Calculated properties

DD-r2SCAN gives O-site C in β-gallium oxide (C2/m) (global-minimum configuration found for each charge state) (remark: not checked against measurements) a lowest principal value of the elastic dipole tensor for q = +4, EF = E_VBM (positive = expansive) of 4.6 eV, an intermediate principal value of the force dipole tensor (elastic dipole, positive for dilation of the crystal) in the +4 charge state, EF at the valence band top of 12.6 eV and a most positive principal value of the elastic dipole tensor for charge state +4, Fermi level pinned at the VBM (positive for an expansive defect) of 18.5 eV.
HSE06 + Boltzmann transport with a constant mean free path predicts that SrAu2Sn2 (P4/nmm) (r2SCAN-relaxed structure) (remark: the same calculation in r2SCAN missed its lab check) has an apparent carrier concentration from the magnitude of the mean Hall coefficient at 295 K of 2.12 ×10²² cm⁻³ and a Hall mobility at 295 K divided by the mean free path in nm of 1.85 cm2/V·s.
harmonic transition-state theory on optB88-vdW//rev-vdW-DF2 predicts that the reaction Ni(acac)2* → Ni(CH3C(O)CC(CH3)O)(acac)* + H* on Al/Ni-terminated NiAl(110) precovered with 1.2 acac per nm² (1.64 nm² cell, acac: acetylacetonate) (remark: the same calculation in rev-vdW-DF2 missed its lab check on clean surfaces' barriers; may be too fast, as any rise to the separated fragments isn't counted) has a log10 of the forward rate coefficient in s⁻¹ at 200 °C of -5.0, a log10 of the forward rate coefficient in s⁻¹ at 300 °C of -2.2 and a log10 of the forward rate coefficient in s⁻¹ at 400 °C of -0.3.
r2SCAN with spin–orbit coupling predicts that thallium (Tl) (Im-3m) (r2SCAN-relaxed structure) (remark: the lattice has imaginary phonons at 295 K in one or more functionals) has a vF (Fermi-surface average) of 13.3 ×10⁵ m/s.
HSE06 on r2SCAN+rVV10 geometries gives rutile TiO2 codoped with 1 Al_Ti and 1 F_O per 8 f.u. (coherent epitaxial (101) film on RuO2, most stable of the arrangements tested, P1 structure) (remark: not checked against measurements; for one orientation of the dopants) a calculated electronic band gap of 3.68 eV.
ωB97X-D3(BJ) gives gaseous CF3OCF3⁻ (doublet, in loosely held pieces, anion of: bis(trifluoromethyl) ether) a Hirshfeld q_min(F) of -0.21 e, a highest Hirshfeld charge on any F atom of -0.10 e, a Hirshfeld q_min(C) of 0.16 e, a highest Hirshfeld charge on any C atom of 0.18 e, an O Hirshfeld charge of -0.43 e and a minimum Hirshfeld spin population on any F atom of 0.00.
transition-state theory on optB88-vdW//r2SCAN+rVV10 predicts that the reaction O-[C4H12NSi]* + Ru(dmpd)2 → O-Ru(dmpd)* + [C4H12NSi]dmpd (Ru(dmpd)2 = bis(2,4-dimethylpentadienyl)ruthenium) at a full inhibitor layer of bis(dimethylamino)dimethylsilane (bound by SiMe2(NMe2)2 + H* → SiC4H12N* + C2H7N; 2.1 per nm²), less one molecule per cell, on amorphous SiO2 film surface with an areal OH density of 4.1/nm² (surface cell area 1.45 nm², p = 10 Pa) (remark: not checked against measurements; from a constrained structure, not a true saddle; one patch of a glass that a learned potential made; the reference layer relaxed to a lower form; the slab has a lower form; with estimated vibrations) has a log10 of the rate constant from the adsorbed state in s⁻¹ at 250 °C of -30.1.
r2SCAN+rVV10 predicts that the reaction F* + H* → HF(g) (recombinative desorption) at neighbouring atoms of two dimers in one row (Ge-F and Ge-H) on otherwise clean Si(001)-2×1 (2.36 nm² cell) (remark: not checked against measurements; a state with two lone dangling bonds may have a lower, spin-polarized form) has a ΔE_rxn (separated products) of 1.54 eV, an energy of reaction to the adsorbed products (desorption not included) of 1.21 eV and an energy needed to release the adsorbed product into the gas phase of 0.33 eV.
HSE06 on r2SCAN geometries predicts that an O atom (bonded to 1 In, 1 Ga and 2 Zn at 1.91 to 2.20 Å) in a-InGaZnO (In:Ga:Zn = 1:3:2) (defect-free quenched configuration #7) (remark: such values missed their lab check; a learned potential made the glass) has a C_Q(¹⁷O) of -3.14 MHz.
r2SCAN+rVV10 predicts that wurtzite-structure GaN with 33.3% of its cation sites occupied by In ((0001) film, -2% biaxial strain, Ga32In16N48 SQS cell, homogeneous polarization switching via the h-BN-like structure) has a volume per cation site at the transition state of 26.03 Å³, a c/a ratio in the transition-state geometry of 1.785 and a calculated electronic band gap (at the transition state) of 1.39 eV.
detailed balance with unit sticking on rev-vdW-DF2 predicts that WF5(ads) on Si-terminated WSi2(112), tetragonal phase (remark: this method missed its lab check on binding energies; some starts fell apart, so it may be short-lived) has a log10(k_des/s⁻¹) at 200 °C of -6.4, a log10(k_des/s⁻¹) at 300 °C of -2.1 and a log10(k_des/s⁻¹) at 400 °C of 0.9.
r²SCAN gives the Ni-rich antiphase boundary on (1 1 1) with displacement vector 1/2[1 0 0] in fluorite NiSi2 an excess volume per area (against the perfect crystal with as many atoms) of -0.34 Å, a d_min(Si-Si) of 2.66 Å, a nearest-neighbor Si-Ni distance (shortest) of 2.29 Å and a d_min(Ni-Ni) of 2.77 Å.
DLPNO-CCSD(T)/CBS//B3LYP-D4 plus ωB97M-V/SMD solvation with no outer waters gives the ligand-exchange equilibrium [MoO2(HPO4)(OH)(H2O)2]⁻ + H3PO4 ⇌ [MoO2(H2PO4)2(OH)(H2O)]⁻ + H2O in water (ligand, in any protonation state: phosphate) (remark: not checked against measurements, and ωB97M-V/SMD's mean absolute error on binding constants is 8.1 log units) a log_10 K (25 °C) of 6.9.
LAK on r2SCAN geometries gives an O atom (bonded to 3 In and 1 Zn at 1.95 to 2.26 Å) in a-InGaZnO (In:Ga:Zn = 3:1:2) (defect-free quenched configuration #2) (remark: such values missed their lab check; a learned potential made the glass) a C_Q(¹⁷O) of 2.53 MHz.
r²SCAN gives a Ga atom (bonded to 4 O; 3.45 Å from the defect) at an O vacancy holding two H (charge +2; as one H on metal and a hydroxyl; the missing O was bonded to 2 Ga and 1 Zn; nearest metals Ga at 1.8 Å, Zn at 1.9 Å, Ga at 2.4 Å, In at 2.8 Å and Zn at 3.6 Å) in a-InGaZnO4 model prepared by cooling at 270 K/ps (remark: such values missed their lab check; a learned potential made the glass; includes a lasting rearrangement of the glass) a ⁷¹Ga quadrupolar coupling constant C_Q of -23.1 MHz and a ηQ of 0.24.
B2GP-PLYP-D3(BJ)//ωB97X-D3(BJ) predicts that the gas-phase dissociative electron attachment e⁻ + SnHCl2 → SnHCl⁻ + Cl (remark: not checked against measurements) has a 0 K thermochemical threshold energy of 1.00 eV.
ωB97M-V/SMD//B3LYP-D4 with no outer waters predicts that aqueous [Co(C2H4NO2)(H2O)4]⁺ (octahedral, quartet, ligand bound by 1 amine N and 1 carboxyl O; ligand, in any protonation state: glycinate) has a Co-O(carboxyl) bond order (Wiberg) of 0.20, a Co–ligand Wiberg bond order (amine N donor) of 0.21, a minimum cobalt–water Wiberg bond index of 0.14 and a max. WBI(Co–OH2) of 0.15.
transition-state theory on HSE06-D3(BJ)//r2SCAN+rVV10 gives the reaction [C4H10O3P]H* + Hf(NMe2)4 → [C4H10O3P]Hf(NMe2)3* + HNMe2 (Hf(NMe2)4 = tetrakis(dimethylamido)hafnium) at a full inhibitor layer of butylphosphonic acid (bound by BuPO3H2 + OH* → PC4H10O3* + H2O; 4.5 per nm²) on hydroxylated monoclinic ZrO2(-111), with 4.5 bridging OH per nm² (1.33 nm² cell, gas at 10 Pa) (remark: not checked against measurements; an unconfirmed saddle; the reference layer relaxed to a lower form; with estimated vibrations) an Arrhenius Ea of the reaction from the adsorbed state at 250 °C of 0.56 eV, a log10 of the rate constant from the adsorbed state in s⁻¹ at 250 °C of 4.5 and a log10 of the fraction of impinging molecules that react at 250 °C of -8.6.
r²SCAN gives an interstitial Mg atom in organosilicate glass (SiCOH) with one methyl per three Si atoms (charge: +2, configurational average over supercells) (remark: not checked against measurements; the glass is a bond-switching model) a barrier to diffuse 10 Å from its lowest-energy site of 1.76 eV.
rev-vdW-DF2 predicts that the (111) surface of PtSi (Pnma) (outer planes as cut: Si/Pt/Pt/Si at depths of 0.0/0.8/1.1/1.9 Å, axes: 5.7 × 3.6 × 6.0 Å) (remark: not checked against measurements; the surface reconstructs far from this termination) has a vacuum work function of 5.03 eV. Measurements on PtSi (Pnma) find a work function of 4.97 eV.
r2SCAN on r2SCAN+rVV10 geometries predicts that an F atom (bonded to Ta of the surface; one of 2 alike) of reacted XeF2 (split into Xe (on Ta) and 2 × F (on Ta)) on TaN(100) (cubic, clean, distorted) (coverage 0.65 × 10¹⁴ cm⁻²) (remark: the thin slab distorts; the surface is metastable, as it has a lower form; other products may be lower) has a ground-state Bader charge of F of -0.71 e, a Bader charge on core-ionised F, counting the hole's positive charge of -0.01 e and a number of electrons gained by the adsorbate on core-hole formation from Bader analysis, which overestimates the charge transfer of 0.33.
r2SCAN with HSE06 band edges predicts that a B interstitial defect in wurtzite gallium nitride (P63mc) (optimal growth conditions for doping, B at -1.45 eV on a chemical-potential scale where the pure element is 0) (remark: a lower state may be missing; not checked against measurements) has a formation energy E_f of the defect with charge +1 for a Fermi level at the top of the valence band of 3.61 eV, a formation energy E_f of the defect with charge 0 for a Fermi level at the top of the valence band of 6.48 eV and a formation energy E_f of the defect with charge -1 for a Fermi level at the top of the valence band of 9.60 eV.
harmonic transition-state theory on RPBE//rev-vdW-DF2 gives SiH3SiH2SiH2(ads) → SiH3SiH2(ads) + SiH2(ads) on ScSi(010) (Sc/Si termination, cell axes c < a < b) (remark: the program warned about an electronic state) a log10 of the forward rate coefficient in s⁻¹ at 200 °C of 4.2, a log10 of the forward rate coefficient in s⁻¹ at 300 °C of 5.7, a log10 of the forward rate coefficient in s⁻¹ at 400 °C of 6.8 and a log10 of the backward rate constant in site⁻¹ s⁻¹ at 300 °C and unit coverages of 2.9.
HSE06 on r2SCAN+rVV10 geometries gives V-doped 2H-WS2 (P63/mmc, 12.5% of W sites substituted, 2.3×10²¹ cm⁻³) (bulk layered structure, periodically repeated neutral impurities, r2SCAN+rVV10 lattice of the pure host, spin-orbit coupling not included) (remark: not checked against measurements) a free-hole count per dopant of 1 and a calculated Eg (undoped host) of 1.576 eV.